[hybrid DFT (HSE06)] tetragonal STO, Os(Ti) center, net spin 2 μB at charge +2 and 3 μB at charge +1 (remark: depends on the cell's size; may include a distortion of the host itself; such values missed their lab check): emission width at 0 K (electron capture at charge +2) = 0.56 eV
[transition-state theory on HSE06-D3(BJ)//r2SCAN+rVV10] amorphous SiO2 with 4.1 OH per nm², reaction O-H* + O-B(OiPr)2* → (O)2B(OiPr)* + iPrOH (later ligand exchange; following O-H* + B(OiPr)3 → O-B(OiPr)2* + iPrOH; the grafted B is bonded to one O of the surface), 1.45 nm² cell (remark: r2SCAN+rVV10 missed its lab check on barriers; one patch of a glass that a learned potential made; the products lie above the transition state): log10 of the rate constant of crossing the barrier in s⁻¹ (100 °C) = 0.7, log10 of the rate constant of crossing the barrier in s⁻¹ (200 °C) = 3.1, log10 of the rate constant of crossing the barrier in s⁻¹ (300 °C) = 4.7, log10 of the rate constant of crossing the barrier in s⁻¹ (400 °C) = 5.8
[r2SCAN+rVV10] slab model of the monoclinic ZrO₂ (-111) surface (P21/c, free-standing, 6 cation layers), with 2 H2O taken up on each face, doped with 2 Gd for Zr and 1 O vacancy per 44 Å² cell, dopants in the middle layers (remark: not checked against measurements): mean change on doping in the bond vectors of cation layer 1 (counted from the surface, mean of both faces) = 0.07 Å, mean change on doping in the bond vectors of cation layer 2 (counted from the surface, mean of both faces) = 0.12 Å, mean change on doping in the bond vectors of cation layer 3 (counted from the surface, mean of both faces) = 0.28 Å
[LAK with a full core hole on r2SCAN geometries] amorphous In-Ga-Zn oxide (In:Ga:Zn = 2:3:1), O atom (neighbours Zn at 1.91 Å (which has 4 O), In at 2.09 Å (5 O), In at 2.11 Å (5 O); 2.46 Å from the defect) at an O vacancy (charge 0; the missing O was bonded to 2 In and 1 Ga; nearest metals Ga at 1.5 Å, In at 1.7 Å, In at 2.5 Å, Ga at 2.8 Å and Zn at 3.1 Å), 1 eV broadening, energy scale calibrated to ZnO's measured peak (remark: such values missed their lab check; a learned potential made the glass): peak energy of the O K-edge absorption (5th of 5 peaks) = 547.1 eV
[harmonic transition-state theory on RPBE//rev-vdW-DF2] the reaction HCHO* → HCO* + H* on Mo(110) precovered with 1.1 PhMe per nm², 1.75 nm² cell (remark: any barrier to entering the layer is left out): log10 of the reaction probability per collision from the gas (300 °C, if the layer doesn't block it) = 0.0
[DFT (r2SCAN)] interstitial O₂ molecule in 2:1:3 amorphous In-Ga-Zn oxide (ratio In:Ga:Zn), at a site beside a void where it rests at charge 0 as a triplet O2 molecule, with O bonded to no metal, and O bonded to Zn at 2.39 Å (remark: a learned potential made the glass; not checked against measurements, and a related check on crystals missed; one site in one model; includes a lasting rearrangement of the glass): transition level below conduction band (0/-2) = 0.43 eV, transition level below conduction band (0/-1) = 0.43 eV, transition level below conduction band (-1/-2) = 0.42 eV
[DFT (r2SCAN)] rhombohedral LAO, interstitial Fe (Feᵢ) diffusion, path: the lowest for long-range travel along one line, charge +3 (remark: rough, as the host's stress is far from linear; a rival form or path lies close; the supercell may bias an open shell's anisotropy; not checked against measurements): slope of the migration barrier with tensile biaxial strain in the (001) plane = -222 meV/%, slope of the migration barrier with tensile strain under uniaxial stress along [100] (minimum over orientations) = -307 meV/%, slope of the migration barrier with tensile strain under uniaxial stress along [100] (maximum over orientations) = 132 meV/%
[DFT (r2SCAN)] ZnTe (F-43m) with 6.25% of the Te atoms replaced by As (1.1×10²¹ cm⁻³), periodic array of neutral dopants, at the undoped r2SCAN+rVV10 lattice, no spin-orbit coupling (remark: not checked against measurements): number of free holes per dopant = 1